## hafnia (Pca2₁), Sc replacing Hf adjacent to Ta replacing Hf, charge -1, spin 1/2, about C1 symmetry, nucleus: Hf with 7 O at 2.01 to 2.25 Å, 3.9 Å from the atom with the most spin
PBEsol on HSE06 geometries results
remark: the electron may be partly the host's own
spin-up minus spin-down electron count in the atom's Voronoi cell: 0.008 electrons